Simulation summary

We ran r2SCAN+rVV10 on an F atom (in F3Ge; bonded to Ge; one of 3 alike) of reacted GeF4 (split into F3GeHO (with OH from the slab, with no bond to the surface) and F (on Si)) on silanol-terminated SiO2 (α-cristobalite, (101) face) with 4.9 single ≡Si–OH sites per nm² (adsorbate coverage of 0.61 per nm²) (remark: other products may be lower) and found that its length of the F–Ge bond is 1.70 Å and its height above the topmost non-hydrogen atom of the adsorbate-free surface is 2.0 Å.